crystal, system, theory, remark, "core-level C 1s binding energy (from the vacuum level of the adsorbate-free surface, calibrated to one measured line) [eV]"
α-cristobalite SiO2(101) with 4.9 single silanols per nm², "C atom (bonded to 3 H and C; one of 9 alike) of intact adsorbed Ga(tBu)3, coverage 0.61 per nm²", r2SCAN ΔSCF on r2SCAN+rVV10 geometries, "its lab check passed, but had no case like this", 289.38